First-principles data

Q: What does HSE06 on r2SCAN geometries give for an O atom (bonded to 3 In and 1 Ga; 3.86 Å from the defect) at interstitial H (charge -1; as H on metal; nearest metals In at 1.8 Å, In at 2.2 Å, Zn at 2.4 Å, In at 2.5 Å and In at 3.1 Å) in amorphous In-Ga-Zn oxide (In:Ga:Zn = 4:2:3) (remark: such values missed their lab check; a learned potential made the glass; usually not the lowest form at this charge)?
A: The ¹⁷O C_Q is 1.49 MHz.

Q: What does optB88-vdW//r2SCAN+rVV10 give for the reaction Ru(tmm)(CO)3 → Ru(tmm)(CO)2* + CO (Ru(tmm)(CO)3 = tricarbonyl(trimethylenemethane)ruthenium) at a full inhibitor layer of trimethoxy(propyl)silane (bound by Si(nPr)(OMe)3 + H* → SiC5H13O2* + CH4O; 2.0 per nm²) on a-WO3 with 4.1 OH/nm² (W native oxide model) (1.46 nm² cell) (remark: not checked against measurements; an unconfirmed saddle; one patch of a glass that a learned potential made)?
A: The ETS relative to the separated reactants is 1.38 eV, the activation energy Ea referenced to the adsorbed state is 2.11 eV and the shift of the transition-state energy by the inhibitor, inhibited less uninhibited surface, each at its best site is 0.64 eV.